HSE06 gives B2S2O9 (C2) an electronic part of the relative permittivity (ε_el) of 2.54, a refractive index n of 1.60, a birefringence Δn of 0.035, an electronic zero-frequency reflectivity R(0) of 0.053 and an electronic polarizability α_e of 11.0 Å³ per formula unit.
r2SCAN+rVV10 gives GaScBa2Se5 (Cmc21) (300 K) a lattice thermal conductivity along the a axis within a single 100 nm grain of 2.7 W m⁻¹ K⁻¹, a κ_L ∥ b (within one 100 nm grain) of 0.65 W m⁻¹ K⁻¹ and a c-axis lattice thermal conductivity of a single 100 nm grain of 0.96 W m⁻¹ K⁻¹.
r2SCAN gives ZrHfSi2O8 (I-4m2) a largest squared electromechanical coupling factor for thickness-shear vibration of 0.0 %, a maximum effective transverse piezoelectric stress constant of a clamped thin film of 0.03 C m⁻² and a highest figure of merit for piezoelectric energy harvesting of 0.01 GPa.
r2SCAN+rVV10 gives CuAsO4 (C2/m) (at 300 K) a κ_L of 45 W m⁻¹ K⁻¹, a κ_L (isotopically pure) of 46 W m⁻¹ K⁻¹, a lattice contribution to the thermal conductivity with 100 nm grains of 26 W m⁻¹ K⁻¹, a lattice contribution to the thermal diffusivity of 17 mm²/s, a C_V/V of 2.73 MJ/(m³ K) and a heat-capacity-weighted anharmonic linewidth-to-frequency ratio in percent of 0.86.
r2SCAN with spin–orbit coupling gives conduction-band electrons in gittinsite (ZrCaSi2O7) a Seebeck coefficient at 600 K and a carrier concentration of 1e+18 cm⁻³ of -763 μV/K, a Seebeck coefficient at 600 K and a carrier concentration of 1e+19 cm⁻³ of -565 μV/K, a Seebeck coefficient at 600 K and a carrier concentration of 1e+20 cm⁻³ of -367 μV/K and a Seebeck coefficient at 600 K and a carrier concentration of 1e+21 cm⁻³ of -177 μV/K.
HSE06 with spin–orbit coupling gives conduction-band electrons in AlSiSe (R-3m) a highest power factor normalised by the relaxation time at 300 K of 12 ×10¹⁰ W/(m K² s), a highest power factor normalised by the relaxation time at 600 K of 31 ×10¹⁰ W/(m K² s) and a highest power factor normalised by the relaxation time at 900 K of 52 ×10¹⁰ W/(m K² s).
r2SCAN predicts that wurtz-stannite CdLi2SiS4 (600 K) has a cubic-to-harmonic force ratio in percent at classical thermal displacements of 29, a four-phonon share of heat-carrying phonon scattering in per cent of 20 and a percent of lattice heat conduction due to interband phonon tunneling of 9.
r2SCAN+U predicts that Ni2ZnAsO6 (P1) (remark: without LO-TO splitting) has a highest-frequency Γ mode without LO–TO splitting of 707 1/cm.
HSE06 with spin–orbit coupling gives electrons in YMgScS4 (Imma) a Seebeck coefficient at 600 K and a carrier concentration of 1e+18 cm⁻³ of -500 μV/K, a Seebeck coefficient at 600 K and a carrier concentration of 1e+19 cm⁻³ of -306 μV/K, a Seebeck coefficient at 600 K and a carrier concentration of 1e+20 cm⁻³ of -139 μV/K and a Seebeck coefficient at 600 K and a carrier concentration of 1e+21 cm⁻³ of -78 μV/K.
r2SCAN with spin–orbit coupling predicts that positive charge carriers (holes) in Ga2Mg2CaN4 (Cm) has a highest power factor normalised by the relaxation time at 300 K of 30 ×10¹⁰ W/(m K² s), a highest power factor normalised by the relaxation time at 600 K of 50 ×10¹⁰ W/(m K² s) and a highest power factor normalised by the relaxation time at 900 K of 64 ×10¹⁰ W/(m K² s).
PBEsol predicts that Co2LaGeP (I4mm) has a resistivity at 300 K with current parallel to a of 45 μΩ·cm and an electrical resistivity along the c axis at 300 K of 15 μΩ·cm.
HSE06 with spin–orbit coupling gives positive charge carriers (holes) in Y2Si3O3N4 (P-421m) a Seebeck coefficient at 300 K and a carrier concentration of 1e+18 cm⁻³ of 564 μV/K, a Seebeck coefficient at 300 K and a carrier concentration of 1e+19 cm⁻³ of 367 μV/K, a Seebeck coefficient at 300 K and a carrier concentration of 1e+20 cm⁻³ of 183 μV/K and a Seebeck coefficient at 300 K and a carrier concentration of 1e+21 cm⁻³ of 59 μV/K.
r2SCAN gives NbLaCa2O6 (R3) (remark: signs depend on the cell's orientation) a piezoelectric charge coefficient d11 of 0.1 pC/N, a piezoelectric charge coefficient d14 of 6.9 pC/N, a piezoelectric charge coefficient d15 of 20.5 pC/N, a piezoelectric charge coefficient d22 of 3.7 pC/N, a piezoelectric charge coefficient d31 of -1.3 pC/N and a piezoelectric charge coefficient d33 of 7.6 pC/N.
PBEsol on HSE06 bands predicts that electrons in GaAl7N8 (Cm) has an energy of the highest-frequency phonon mode of 112 meV.
r2SCAN+rVV10 and r2SCAN predicts that ordered Ba0.5Sr0.5As (P-62m) has an electron Fröhlich parameter α_e of 0.767, a binding energy of the electron polaron of 16 meV, an effective mass of the electron polaron of 0.25 m_0, a valence-band Fröhlich constant of 1.22, a binding energy of the hole polaron of 25 meV and a m* (hole polaron) of 0.94 m_0.
r2SCAN with spin–orbit coupling predicts that W3MoS8 (P-6m2) (remark: The undoped crystal's own electrons and holes change the coefficient by 10 μV/K or more up to 10¹⁸ per cm³ at 900 K, and the second set's often at heavier doping and lower temperature too. Those values hang on the gap, and on giving electrons and holes the same relaxation time. r2SCAN usually makes a gap too narrow) has an intrinsic a-axis thermopower at 600 K of -107 μV/K and an intrinsic a-axis thermopower at 900 K of -46 μV/K.
PBEsol with spin–orbit coupling gives AgYSb2 (P4/nmm) a resistivity at 300 K with current parallel to a of 18 μΩ·cm and an electrical resistivity along the c axis at 300 K of 62 μΩ·cm.
r2SCAN predicts that CuLi2Sb (F-43m) (remark: signs depend on the cell's orientation) has a r41 (electronic contribution) of -2.60 pm/V.
r2SCAN+U gives FeYO4 (I41/amd) (300 K) a median heat-carrier MFP of 21 nm, a median v_g of heat-carrying phonons of 3.1 km s⁻¹ and a τ_median of heat-conducting phonons of 5.8 ps.
r2SCAN gives BaTiIrO6 (P312) (at 600 K) a lattice thermal conductivity along the a axis within a single 100 nm grain of 1.9 W m⁻¹ K⁻¹, a κ_L ∥ b (within one 100 nm grain) of 1.9 W m⁻¹ K⁻¹ and a c-axis lattice thermal conductivity of a single 100 nm grain of 1.0 W m⁻¹ K⁻¹.
r2SCAN+rVV10 and r2SCAN predicts that In5As3S3 (Pmm2) has an average high-frequency dielectric constant ε_∞ of 8.14.
r2SCAN+rVV10 predicts that CsLuCdTe3 (Cmcm) has a 1D u_rms(Cs) at 0 K of 0.051 Å, a 1D u_rms(Lu) at 0 K of 0.038 Å, a 1D u_rms(Cd) at 0 K of 0.045 Å and a 1D u_rms(Te) at 0 K of 0.041 Å.
r2SCAN+rVV10 predicts that Nb6LuCl18 (R-3) has a phonon contribution to the Helmholtz free energy (T = 50 K) of 37 meV/atom, a phonon contribution to the Helmholtz free energy (T = 100 K) of 34 meV/atom, a phonon contribution to the Helmholtz free energy (T = 200 K) of 18 meV/atom, a phonon contribution to the Helmholtz free energy (T = 298 K) of -9 meV/atom, a phonon contribution to the Helmholtz free energy (T = 600 K) of -132 meV/atom and a phonon contribution to the Helmholtz free energy (T = 1000 K) of -354 meV/atom.
r2SCAN with spin–orbit coupling predicts that positive charge carriers (holes) in MgBaGe (P4/nmm) (remark: The undoped crystal's own electrons and holes change the coefficient by 10 μV/K or more up to 10²⁰ per cm³ at 300 K, up to 10²⁰ at 600 K and up to 10²¹ at 900 K, and the second set's often at heavier doping and lower temperature too. Those values hang on the overlap, and on giving electrons and holes the same relaxation time. r2SCAN can close a real gap. HSE06 gives these bands no gap) has a Seebeck coefficient at 600 K and a carrier concentration of 1e+18 cm⁻³ of 24 μV/K, a Seebeck coefficient at 600 K and a carrier concentration of 1e+19 cm⁻³ of 25 μV/K, a Seebeck coefficient at 600 K and a carrier concentration of 1e+20 cm⁻³ of 30 μV/K and a Seebeck coefficient at 600 K and a carrier concentration of 1e+21 cm⁻³ of 34 μV/K.
r2SCAN gives Sn2La (Cmmm) a pressure coefficient of the highest-frequency mode of 0.9 cm-1/GPa, a mode Grüneisen parameter of the highest-frequency phonon of 0.20, a lowest mode Grüneisen parameter γ_i, excluding modes below 50 cm-1 of 0.2 and an incompressibility of 44 GPa.
r2SCAN+U gives NiFeGaO4 (Imma) a maximum phonon frequency of 717 1/cm, a first moment of the normalized phonon density of states of 371 1/cm, a θ_D (from mean phonon frequency) of 713 K, a largest phonon DOS gap of 0 1/cm, a vibrational energy at 0 K of 69.1 meV/atom and a specific heat capacity at constant volume c_V (T = 298 K) of 0.532 kJ/(kg K).
r2SCAN+rVV10 gives Cd3SeS2 (Fdd2) (300 K) a κ_L of 4.2 W m⁻¹ K⁻¹, a κ_L (isotopically pure) of 4.3 W m⁻¹ K⁻¹, a lattice contribution to the thermal conductivity with 100 nm grains of 2.2 W m⁻¹ K⁻¹, a lattice contribution to the thermal diffusivity of 2.8 mm²/s, a C_V/V of 1.49 MJ/(m³ K) and a heat-capacity-weighted anharmonic linewidth-to-frequency ratio in percent of 1.8.
r2SCAN predicts that silver plumbite (C2/c) has a hull distance of 0.0 meV/atom, a crystal binding energy relative to isolated atoms of 3.48 eV per atom, a ρ of 8.55 g/cc and a spin-orbit-corrected formation energy per atom of -0.584 eV per atom.
r2SCAN with spin–orbit coupling predicts that potassium tetraselenoantimonate (R3c) has an intrinsic S at T = 900 K (DOS scattering model) of -782 μV/K.
r2SCAN predicts that Hf3GaN2 (P63/mmc) has a 1D u_rms(Ga) at 298 K of 0.092 Å, a 1D u_rms(Hf) at 298 K of 0.054 Å and a 1D u_rms(N) at 298 K of 0.061 Å.
r2SCAN with spin–orbit coupling gives conduction-band electrons in RhNa3H6 (Pnma) a Seebeck coefficient at 300 K and a carrier concentration of 1e+18 cm⁻³ of -503 μV/K, a Seebeck coefficient at 300 K and a carrier concentration of 1e+19 cm⁻³ of -307 μV/K, a Seebeck coefficient at 300 K and a carrier concentration of 1e+20 cm⁻³ of -132 μV/K and a Seebeck coefficient at 300 K and a carrier concentration of 1e+21 cm⁻³ of -36 μV/K.
r2SCAN gives Ni4DyB (P6/mmm) a Drude plasma frequency of 3.7 eV, a ⟨v_F²⟩^(1/2) of 0.42 ×10⁶ m/s, a ħω_ln of 18 meV, an Allen–Dynes root-mean-square phonon frequency ω_2 of 26 meV, an electron-phonon coupling constant λ times mean square phonon energy of 160 meV² and an energy below which phonons contribute 50% of the EPC constant λ of 17 meV.